First-principles data

We ran r2SCAN on S substituting for Al at the Σ3 (111)[1-10] symmetric tilt grain boundary in CsCl-type RhAl (substituting on the most compressed Al site, one solute atom per 0.61 nm²) (remark: not checked against measurements) and found that its segregation energy from a substitutional site in bulk RhAl (negative if bound) is -0.79 eV.